DFT results

At the r2SCAN level, hexagonal tungsten carbide (WC) (space group P-6m2, no. 187) (WC-type, (0001)[1-100] shear under constant 2 GPa hydrostatic tension, other stress components relaxed, stress and strain relative to the hydrostatic state) shows a bond distance r_W–C (bond with the largest elongation, shear strain 14%) of 2.439 Å, a bond distance r_W–C (bond with the largest elongation, shear strain 15.5%) of 2.487 Å, a bond distance r_W–C (bond with the largest elongation, shear strain 17.5%) of 2.558 Å and a bond distance r_W–C (bond with the largest elongation, shear strain 21%) of 2.678 Å.